[HSE12s] CV2 (P-3m1): density of states within about 0.4 eV of the Fermi energy = 0.341 states/eV per atom